At the r2SCAN level, CoNi2 (space group C2/m) shows a N_3d(EF) of Co in states/(eV·Co atom) of 0.82 and a N_3d(EF) of Ni in states/(eV·Ni atom) of 0.88.